Calculations on O substituting for N (site 3 of 3) in Ti4CrN5 (R-3m) (6.67% O) with DFT-r2SCAN yield an a-axis length of 2.991 angstrom, a c-axis lattice parameter of 36.38 angstrom, a mean dopant–neighbour distance over the 6 closest atoms of 2.216 angstrom and a change in cell volume per atom of 0.352 %.

With DFT-r2SCAN, we obtain for Ta substituting for Hf in Hf2NbMo3 (R-3m) (1 in 8) an a-axis length of 5.336 angstrom, a c-axis lattice parameter of 13.30 angstrom, a mean dopant–neighbour distance over the 16 closest atoms of 3.170 angstrom and a change in cell volume per atom of -0.674 %.

With DFT-r2SCAN, we obtain for I at the Se position (I_Se) (site 3 of 3) in trigonal Cs2La2SSe3 (P3m1) (1/12 substitution) an a-axis length of 4.444 angstrom, a c-axis lattice parameter of 16.71 angstrom, a mean dopant–neighbour distance over the 3 closest atoms of 3.327 angstrom and a change in cell volume per atom of 0.745 %.

Calculations on Hf2Ti3Rh (R-3m) with DFT-r2SCAN yield an a-axis length of 5.546 angstrom and a c-axis lattice parameter of 12.13 angstrom.